First-principles data

When Cs₉AsTe₃ (#10) is calculated with r²SCAN+rVV10, the bulk modulus is 12 GPa.
We ran DFT-r2SCAN on Nb₁₀O₂₃ (#12) and found that its bulk modulus is 171 GPa.